Computed values

When Mg2Pd3Sn3 (P63/mcm) is calculated with SevenNet-0 (machine-learned potential), the lowest optical phonon at the zone centre (negative if imaginary) is 34.60 cm⁻¹.
We ran MACE-MPA-0 (machine-learned potential) on NbNiSi$_2$ (P4/nmm) and found that its lowest optical phonon at the zone centre (negative if imaginary) is 134.7 cm⁻¹.